Simulation summary

1. amorphous InGaZnO4 with a low mass density of 4.75 g cm⁻³, O atom (bonded to 2 In, 1 Ga and 1 Zn; 2.77 Å from the defect) at an O vacancy (charge +2; the missing O was bonded to 1 In, 1 Ga and 2 Zn; nearest metals Zn at 2.0 Å, Ga at 2.1 Å, Zn at 2.1 Å, In at 2.9 Å and Zn at 3.1 Å): HSE06 on r²SCAN geometries (remark: such values missed their lab check; a learned potential made the glass) quadrupole coupling C_Q of ¹⁷O 2.63 MHz